Simulation summary

compound  symmetry  method  remark  ΔH$_{mix}$ relative to YScO$_{4}$ (Cm) and LaScO$_{4}$ (Cm) [meV/atom]
LaYSc2O8  Cm  DFT-HSE06  doubtful: it includes the strain energy of another functional's geometry  12.85